Formula & Space group & Functional & Bulk modulus B [GPa] \\
\hline
YBi4S7 & Cm & r2SCAN+rVV10 & 44 \\
Ca2CrVO7 & Cm & r2SCAN+U & 80 \\
Bi2MnRuO8 & Cmmm & r2SCAN+U & 159 \\
lanarkite-type Pb2O(SeO4) & - & r2SCAN & 42 \\
Mn3Fe & P4/mmm & r2SCAN & 89 \\
Mo2IrPt & Pmm2 & r2SCAN & 316 \\
V5Ru6Rh & Immm & r2SCAN & 273 \\
TlCuTc2O8 & C2/m & r2SCAN & 23 \\
CaCuAgSi2 & I-4m2 & r2SCAN & 92 \\
Ti4C2AsTe & P-6m2 & r2SCAN & 164 \\
Sc5Cu4In & P4/mmm & r2SCAN & 90 \\
AlSiP & R3m & r2SCAN & 91 \\